Calculated properties

formula  system  method  remark  E_vac − E_VBM [eV]
ordered GeSe0.5Te0.5  sheet  PBE0@PBE  -  4.67
GeBi2Te4  sheet  vdW-DF-cx  doubtful  5.32
PbS  sheet  PBEsol  -  4.42
Sc2Ge2Se5  sheet, +2% biaxial strain in its plane  HSE06  -  6.01